Q: What does PET-OMAD-S (machine-learned potential) give for TiW2Al (P4/mmm)?
A: The elastic stiffness constant C44 is 63.04 GPa, the ν_H is 0.355, the longitudinal sound velocity v_l (polycrystalline) is 4.665 km s⁻¹, the v_t (polycrystal) is 2.214 km s⁻¹ and the elastic Debye temperature θ_D is 298.1 K.